* amorphous (Nb₂O₅)₀.₅₆₂(BaO)₀.₄₃₈: r²SCAN with HSE06's shift (remark: a learned potential made the glass) calculated E_Tauc 4.48 eV, index of refraction at 633 nm 2.006
* amorphous (HfO₂)₀.₄₂₇(ZrO₂)₀.₃₅₄(Al₂O₃)₀.₁₂₂(Nb₂O₅)₀.₀₉₈: r²SCAN with HSE06's shift (remark: a learned potential made the glass) calculated E_Tauc 4.44 eV, index of refraction at 633 nm 2.086
* amorphous Ge₃₂Te₆₀Se₈: r²SCAN with HSE06's shift (remark: a learned potential made the glass; this method failed a lab check: Tauc gap, between like materials) calculated E_Tauc 0.607 eV
* melt-quenched amorphous Al$_2$O$_3$-CaO (36.1 mol% Al$_2$O$_3$, balance CaO): r²SCAN with HSE06's shift (remark: a learned potential made the glass) calculated E_Tauc 5.23 eV, index of refraction at 633 nm 1.705
* amorphous (TiO₂)₀.₅₁(MgO)₀.₄₉: r²SCAN with HSE06's shift (remark: a learned potential made the glass) calculated E_Tauc 4.35 eV, index of refraction at 633 nm 2.074
* amorphous (SiO₂)₀.₈₆(BaO)₀.₁₄: r²SCAN with HSE06's shift (remark: a learned potential made the glass) calculated E_Tauc 6.63 eV, index of refraction at 633 nm 1.539
* amorphous (ZnO)₀.₅₀₃(SnO₂)₀.₂₅₁(In₂O₃)₀.₀₉₃(WO₃)₀.₁₅₃: r²SCAN with HSE06's shift (remark: a learned potential made the glass) calculated E_Tauc 3.19 eV, index of refraction at 633 nm 2.058
* amorphous Ge₂₅Si₈Te₁₄Se₅₃: r²SCAN with HSE06's shift (remark: a learned potential made the glass; this method failed a lab check: Tauc gap, between like materials) calculated E_Tauc 1.22 eV
* amorphous Al₀.₆₈Si₀.₂Y₀.₁₂O₁.₃₂₈N₀.₁₈₁: r²SCAN with HSE06's shift (remark: a learned potential made the glass) calculated E_Tauc 5.33 eV, index of refraction at 633 nm 1.727
* amorphous (Al₂O₃)₀.₄₃(P₂O₅)₀.₂₂₃(SiO₂)₀.₃₄₇: r²SCAN with HSE06's shift (remark: a learned potential made the glass) calculated E_Tauc 6.80 eV, index of refraction at 633 nm 1.536
* amorphous (Ta₂O₅)₀.₃₇(PbO)₀.₃₄₂(ZrO₂)₀.₂₈₈: r²SCAN with HSE06's shift (remark: a learned potential made the glass) calculated E_Tauc 4.39 eV, index of refraction at 633 nm 2.171
* amorphous (ZrO₂)₀.₆₁₇(La₂O₃)₀.₂₃₅(SiO₂)₀.₁₄₈: r²SCAN with HSE06's shift (remark: a learned potential made the glass) calculated E_Tauc 5.37 eV, index of refraction at 633 nm 2.059
* amorphous (SiO₂)₀.₆₈₉(Al₂O₃)₀.₀₉₃(CaO)₀.₁₀₉(GeO₂)₀.₁₀₉: r²SCAN with HSE06's shift (remark: a learned potential made the glass) calculated E_Tauc 6.20 eV, index of refraction at 633 nm 1.526
* amorphous (TiO₂)₀.₆₈₄(Nb₂O₅)₀.₃₁₆: r²SCAN with HSE06's shift (remark: a learned potential made the glass) calculated E_Tauc 4.01 eV, index of refraction at 633 nm 2.346
* amorphous (Al₂O₃)₀.₃₂(La₂O₃)₀.₂₄₂(HfO₂)₀.₄₃₈: r²SCAN with HSE06's shift (remark: a learned potential made the glass) calculated E_Tauc 5.79 eV, index of refraction at 633 nm 1.928
* amorphous Ti67Ge33 oxide: r²SCAN with HSE06's shift (remark: a learned potential made the glass) calculated E_Tauc 4.23 eV, index of refraction at 633 nm 2.091